| crystal | system | theory | remark | log10(R_W(110)/R_SiO$_{2}$) for uptake at 150 °C | log10(R_W(110)/R_SiO$_{2}$) for uptake at 250 °C | log10(R_W(110)/R_SiO$_{2}$) for uptake at 350 °C |
|---|---|---|---|---|---|---|
| clean W(110) vs. amorphous SiO$_{2}$ with 4.1 OH/nm² | initial uptake of trichloro(cyclopentadienyl)hafnium after the inhibitor aniline (100 Pa; a layer with a one-molecule gap in each cell wherever it stays), at 10 Pa precursor | transition-state theory on rev-vdW-DF2//r2SCAN+rVV10 (no better than guessing on published processes) | this method missed its lab check on sticking probabilities; first steps on ideal surfaces, not a film's selectivity; one patch of a glass that a learned potential made; the slab has a lower form; this approach missed its lab check on selectivity; uptake on SiO2 may be too low; uptake on W(110) may be too high | 2.3 | 3.1 | 3.5 |